Simulation summary

tetragonal ordered Al0.5Ga0.5As (P-4m2, tetragonal) by DFT (PBEsol) (remark: without LO-TO splitting) -> ω_max(Γ) 385 1/cm
MoAl2 (Fm-3m) by PET-OMat-S (machine-learned potential) -> lowest optical phonon frequency at Γ (imaginary shown as negative) 252.2 1/cm
pyrite-type magnesium ditelluride, +3% biaxial strain in the (111) plane by DFT-LDA -> calculated direct band gap 1.041 eV
monoclinic ordered LiTa0.5Nb0.5O3 (C2/m, monoclinic) by r²SCAN+rVV10 -> volume 12 Å^3/atom
Fe2HfSi2 (Pbcm), -4.5% biaxial strain in the (100) plane by DFT (PBE) -> longest Hf–neighbour distance in the first coordination sphere 3.256 Å, strain perpendicular to the (100) plane 3.271 %
SnSi5C6 (P3m1), +0.75% biaxial strain in the (10-10) plane by GFN1-xTB (tight binding) -> strain energy 1.773 meV/atom, average of the two in-plane principal stresses (tension taken as positive) 3.223 GPa
TiHfCN (P4/mmm), -1% biaxial strain in the (001) plane by PET-MAD-S 1.6 (machine-learned potential) -> volume 11 Å^3/atom
monoclinic zirconium tetrabromide (ZrBr4) (P2/c, monoclinic), -3% biaxial strain in the (001) plane by r²SCAN+D3(BJ) -> volume 31 Å^3/atom
hexagonal lanthanum oxide, at 3 GPa by GW (G0W0 from PBE) -> calculated energy band gap 5.2 eV; vs lab value: La2O3 (P-3m1) at ambient pressure: band gap 6.0 eV (indirect, approximate)
hexagonal Hf3Si3N8 (P-6, hexagonal) by RPBE (remark: doubtful: it includes the strain energy of another functional's geometry) -> ΔEf -0.9 eV/atom
tetragonal Cr2ZrCN2 (I4mm, tetragonal), -1.2% biaxial strain in the (001) plane by WC -> average DOS within approximately ±0.2 eV of the Fermi level 0.572 states/eV per atom, spin polarisation in the vicinity of the Fermi level 51.34 %, largest atomic spin magnetic moment 2.547 μ_B
ZrHfSi2 (Pmmm) by DFT (PBE) -> ΔEf -0.5 eV/atom
MgCdPI (P3m1), +1% biaxial strain in the (0001) plane by r²SCAN+D3(BJ) -> strain energy 1.936 meV/atom, average of the two in-plane principal stresses (tension taken as positive) 1.010 GPa
orthorhombic ordered HfSn0.5Ge0.5O4 (Immm, orthorhombic), +1% biaxial strain in the (100) plane by r2SCAN meta-GGA -> longest Hf–neighbour distance in the first coordination sphere 2.120 Å, strain perpendicular to the (100) plane -0.598 %
monoclinic RuNiSi2 (P21, monoclinic), +2% uniaxial strain along [010], other dimensions held by HSE06 hybrid DFT (remark: doubtful: the gap is so narrow that the bands may be crossed or inverted) -> calculated energy band gap 0.1 eV
orthorhombic CsAuSe (Cmcm, orthorhombic), +2.25% biaxial strain in the (001) plane by PBE0@PBE -> calculated direct band gap 3.476 eV